DFT-PBEsol gives tetragonal Bi1 Lu1 O8 V2 (space group I-4, tetragonal) a volumetric mass density of 7.151 g/cm^3, an average nearest-neighbor distance ⟨d$_{NN}$⟩ of 1.830 angstrom, an a of 5.030 angstrom, a unit-cell edge length c of 11.27 angstrom and an average distance from the Bi site to its 8 nearest neighbors of 2.419 angstrom.

DFT-r2SCAN predicts that rhombohedral N2 P1 W3 (space group R32, rhombohedral) has a volumetric mass density of 14.16 g/cm^3, an average nearest-neighbor distance ⟨d$_{NN}$⟩ of 2.186 angstrom, an a of 5.248 angstrom, a unit-cell edge length c of 9.004 angstrom, an average nearest-neighbor distance around N (CN = 6) of 2.283 angstrom and an average nearest-neighbor distance around P (CN = 6) of 2.354 angstrom.

DFT-r2SCAN gives orthorhombic ordered Sr$_3$Mg$_{1.5}$Zn$_{0.5}$Cu (space group Cmmm, orthorhombic) a volumetric mass density of 3.447 g/cm^3, an average nearest-neighbor distance ⟨d$_{NN}$⟩ of 3.367 angstrom, an a of 5.487 angstrom, a b-axis lattice constant of 16.45 angstrom, a unit-cell edge length c of 8.446 angstrom and an average nearest-neighbor distance around Zn (CN = 8) of 3.318 angstrom.

DFT-HSE06 predicts that monoclinic Ca2 Se1 Sn1 Te2 (space group C2/m, monoclinic) has a volumetric mass density of 4.790 g/cm^3, an average nearest-neighbor distance ⟨d$_{NN}$⟩ of 3.084 angstrom, an a of 23.05 angstrom, a b-axis lattice constant of 4.424 angstrom, a unit-cell edge length c of 7.687 angstrom and a β (conventional cell) of 109.4 °.